## oxygen vacancy in low-density amorphous InGaZnO4 (5.24 g/cm³), simulation cell of 168 atoms, sample ID 2, Fermi level at the conduction band bottom, energies vs. ½O2
HSE06 (relaxed in HSE06) results
remark: a learned potential made the glass; not checked against measurements
formation energy at the most stable site (charge +2): 2.31 eV
formation energy at the most stable site (charge 0): 2.03 eV